Simulation summary

Formula	Symmetry	Functional	Remark	Mixing energy relative to Sr2MnO3 and Sr2PdO3 in the Immm structure [meV per atom]
monoclinic Sr4MnPdO6	C2/m, No. 12	DFT (PBEsol)	doubtful: the cell and its end members may not have kept one structure	-18.13